Computed values

full-Heusler ScPt2Sn(100) slab, terminated by half a plane of Pt, with ScSn beneath | DFT (r2SCAN) | Pt surface-atom displacement along the outward normal, referenced to the slab center: -0.25 Å